Simulation summary

crystal & case & theory & remark & ΔH$_{sub}$(298 K) [kJ mol⁻¹] \\
\hline
sublimation Li2(hmds)2(C4H10O)2(s) → Li2(hmds)2(C4H10O)2(g) (C4H10O has SMILES CCOCC) & P-4n2 phase, molecular solid, 2 formula units in each primitive cell & rev-vdW-DF2 & this method missed its lab check on differences between like compounds; this functional's sublimation energies depend on the pseudopotentials & 151.0 \\
solid Pd(C12H28NP2Te2)2 (C12H28NP2Te2 has SMILES CC(C)P(=[Te])(N=P([Te-])(C(C)C)C(C)C)C(C)C) & crystalline molecular solid, P-1 symmetry, primitive-cell Z = 1 & r²SCAN-D4//rev-vdW-DF2 & the same calculation in rev-vdW-DF2 missed its lab check on differences between like compounds & 196.1 \\